B3LYP-D4/C-PCM gives the second transition state in the aqueous cleavage of the Si-C bond of Si(OH)3-CF3 (a cluster model of a low-k film, as made or after a plasma) by acid hydrolysis with H3O⁺ (3 further explicit waters, etchant at 1 mol/L, associative path; at this point: Si-C breaks and 2 H transfers) a Si-C distance (bond to the leaving group) of 2.882 Å and a magnitude of the imaginary frequency of 145 cm-1.
ωB97X-D3(BJ) gives the reactant complex of the gas-phase reaction CoCp(CO)2 + Si(OCH3)(OSiH3)3 → Co(CH3O)(CO)2 + Si(OSiH3)3(cyclo[CHCHCHCHCH]) (singlet; second reactant: a molecular model of a methoxy group; surface modeled: silica) a Si-C distance (bond that the reaction forms) of 4.36 Å and a Si-C Mayer bond order (bond that the reaction forms) of 0.00.
ωB97X-D3(BJ) predicts that the product complex of the gas-phase reaction Mo(MeCp)(CO)2(NO) + SiH(OSiH3)3 → MoH(CO)2(NO) + Si(OSiH3)3(cyclo[C(CH3)CHCHCHCH]) (singlet; second reactant: a molecular model of a hydride; surface modeled: silica) has a Si-C distance (bond that the reaction forms) of 1.88 Å and a Si-C Mayer bond order (bond that the reaction forms) of 0.96.
B3LYP-D4/C-PCM gives the second transition state in the aqueous oxidation of the Si-C bond of SiF3-CH2SiH3 (a cluster model of SiC or SiCO) by H2O2 (3 further explicit waters, etchant at 1 mol/L, multistep oxidation; at this point: Si-O forms, C-O forms, Si-C breaks, O-O breaks and H transfer) a Si-C distance (bond to the leaving group) of 2.019 Å, a magnitude of the imaginary frequency of 514 cm-1, a Si-O distance (forming bond) of 2.927 Å and an angle between the forming bond and the bond to the leaving group of 104 degrees.